We ran optB88-vdW//rev-vdW-DF2 on the dissociation step c-CH(O)CHCHCHCH(ad) → c-C5H5(ad) + O(ad) on rhodium (100) (remark: not checked against measurements) and found that its reaction energy relative to isolated adsorbed species, without coadsorbate interactions is -0.77 eV.